## Al1 C1 Cr1 Fe2 (P4/mmm), substitutional Os on the Fe site, substitution level 1/12
SOGGA results
density of states within about 0.4 eV of the Fermi energy: 0.908 states/eV per atom
spin polarization near the Fermi level: -17.93 %
total spin moment per cell: 20.07 Bohr magnetons
maximum site-projected spin moment: 1.469 Bohr magnetons

## Ir1 Ti3 Zr2 (R-3m), substitutional Hf on the Ti site, substitution level 1/12
GGA-PBEsol results
energy of substitution: 0.31 eV

## In1 O3 Si1(11-20) surface (P-31m), 9.5 Å thick film
HSE results
E<sub>vac</sub> − E<sub>VBM</sub>: 7.94 eV

## Al2 Mn1 Ti1 (P4/mmm), neutral C interstitial, 32-atom supercell, referenced to the pure elements
MACE-MPA-0 (machine-learned potential) results
E<sub>form</sub>: -0.44 eV

## Ag2 Ge1 S1 Se2(100) surface (Cmc2<sub>1</sub>), 12.1 Å thick film
HISS results
theoretical energy band gap: 2.11 eV

## Pd1 Te2 Zr6(10-10) surface (P-62m), 20.0 Å thick film
r2SCAN+SOC results
density of states within about 0.2 eV of the Fermi energy: 0.853 states/eV per atom

## Cs2 F5 Mn1 (P4/mmm)
r2SCAN+rVV10 results
remark: not the ground state
maximum site-projected spin moment: 3.435 Bohr magnetons

## BaCa2MgSe4 (Cmcm), Te substituting for Se (next to 4 Ca), 1 in 16
r²SCAN results
energy of substitution: 0.67 eV

## ordered Mg<sub>0.8</sub>Zn<sub>0.2</sub>S<sub>0.2</sub>Te<sub>0.6</sub>Se<sub>0.2</sub> (P1)
SCAN0 results
median photon energy of the optical transitions: 7.118 eV

## Na2UO4 (Pbam), (100) surface, 14.2 Å film
mTASK results
theoretical minimum direct band gap: 2.133 eV

## Ca3 Ge8 Mg1 O20 (Pm)
GGA-PBEsol results
heat of formation: -2.17 eV atom⁻¹

## Fe5 Nb1 V4 (P4/mmm)
r²SCAN results
remark: doubtful
volume per atom: 13.1 Å^3/atom